Computed values

With B3LYP-D4/C-PCM, we obtain for the TS1 structure for attack of HF on Ge(SiH3)(OH)2-SiH3 (a molecular model of SiGe) leading to Ge–Si cleavage in water (4 further explicit waters, etchant at 1 mol/L, direct path with no adduct; at this point: Ge-F forms and Ge-Si breaks) a Ge-Si distance (bond to the leaving group) of 3.669 Å, a magnitude of the imaginary frequency of 48 cm-1, a Ge-F distance (forming bond) of 1.809 Å and an angle between the forming bond and the bond to the leaving group of 161 degrees.
Calculations on the transition state in the aqueous cleavage of the Ge-Si bond of GeH2(SiH3)-SiH3 (a cluster model of SiGe) by HF2⁻ (1 further explicit water, etchant at 1 mol/L, direct path with no adduct; at this point: Si-F forms, Ge-F forms, Ge-Si breaks and H transfer) with B3LYP-D4/C-PCM yield a Ge-Si distance (bond to the leaving group) of 3.400 Å, a magnitude of the imaginary frequency of 459 cm-1, a Ge-F distance (forming bond) of 1.861 Å and an angle between the forming bond and the bond to the leaving group of 162 degrees.
With B3LYP-D4/C-PCM, we obtain for transition state no. 3 for the NH3-aided aqueous hydrolysis of the Ge-Si bond in the SiGe cluster model GeH(OH)2-SiH3 (3 further explicit waters, etchant at 1 mol/L, associative path; at this point: H transfer) a Ge-Si distance (bond to the leaving group) of 4.169 Å and a magnitude of the imaginary frequency of 1133 cm-1.
Calculations on the first intermediate in the aqueous oxidation of the Ge-Si bond of Ge(SiH3)(OH)2-SiH3 (a cluster model of SiGe) by H2O2 (no further explicit waters, etchant at 1 mol/L, multistep oxidation; at this point: adduct) with B3LYP-D4/C-PCM yield a Ge-Si distance (bond to the leaving group) of 2.400 Å.